Calculated properties

formula & symmetry & system & theory & result & expt. \\
\hline
HfCoNi & Imma & 1 + 1 superlattice & DFT (PBEsol) & density of states within about 0.4 eV of the Fermi level 1.091 states/eV per atom; spin polarisation near the Fermi level -15.70 %; largest spin moment on one atom 0.323 μB & - \\
ordered Cd$_{0.25}$Hg$_{0.25}$Zn$_{0.5}$S$_{0.5}$Se$_{0.5}$ & No. 156 & 3 + 3 superlattice & Stillinger-Weber (force field) & volume 24 Å³ per atom & - \\
C15 ZrFe$_2$ & No. 227 & - & DFT (PBEsol) & formation energy -0.3 eV per atom & formation enthalpy -75 kJ/mol \\
MoTe2 & - & sheet & HSE06 hybrid DFT & ionization potential 5.2 eV & - \\